DFT results

formula, symmetry, system, method, remark, result
Ca2TiPbO6, P4/mmm, -, SevenNet-0 (machine-learned potential), without LO-TO splitting, highest zone-center phonon 795 cm⁻¹
Sr2ZnMoO6, I4/m, -, GGA-PBEsol, -, static dielectric constant 34.7
Zr3S, R-3c, -, GGA-PBEsol, -, density 6.022 g/cm³; mean distance to the nearest neighbour 2.450 Å; lattice constant a 5.843 Å; lattice constant c 17.11 Å; mean distance from the S site to its 6 nearest neighbours 2.450 Å
Pb2ZrSnO6, Pmm2, +0.75% uniaxial strain along [100], r²SCAN, -, volume 14.3 Å³ per atom
ordered Hf0.5Ti0.5WO4, Cmm2, -, GGA-PBE, -, volume 11.7 Å³ per atom
LiRhPtBi, F-43m, -, r2SCAN+rVV10, -, calculated band gap 0.00 eV
TiSe2, Pa-3, at 2 GPa, LDA, -, density of states within about 0.4 eV of the Fermi level 0.739 states/eV per atom; enthalpy relative to the octahedral (1T) structure 299.7 meV/atom
GdCoNi4, Cmmm, +1.5% uniaxial strain along [100], GGA-PBEsol, -, longest distance from Gd to its first shell of neighbours 3.152 Å; mean transverse strain -0.408 %
LuMnPb4, P2/m, -, GGA-PBE, -, lattice constant a 4.686 Å; lattice constant b 4.706 Å; lattice constant c 15.11 Å; β of the conventional cell 98.70 °
Ba4PbSn5O15, P4/mmm, -, LAK, -, electron effective mass 0.24 electron masses
ScMoN3, P4mm, -, PET-OMat-S (machine-learned potential), -, volume 13.4 Å³ per atom
Mg6SnZnSe8, C2/m, -2% biaxial strain in the (001) plane, GGA-PBE, doubtful: the gap is so narrow that the bands may be inverted, hole mass (harmonic mean over directions) 0.604 m_e
HfZr5N6, P-6m2, -1.2% biaxial strain in the (11-20) plane, GGA-PBE, -, strain normal to the (11-20) plane 0.672 %
LiAsVO4, Cmcm, -, r²SCAN, -, magnetic moment 0.00 μB per atom
Se, P3_121, "+2% biaxial strain in the (0001) plane, other dimensions held", PET-MAD-S 1.6+D3(BJ) (machine-learned potential), doubtful: it relaxed to a cell whose proportions differ from the given one's by over 8%, "energy relative to the unstrained cell 1.196 meV/atom; mean in-plane stress, positive in tension 0.318 GPa"
BAlSb2, P-4m2, +2.4% uniaxial strain along [110], GGA-PBEsol, -, "energy relative to the unstrained cell 2.880 meV/atom; uniaxial stress, positive in tension 1.860 GPa"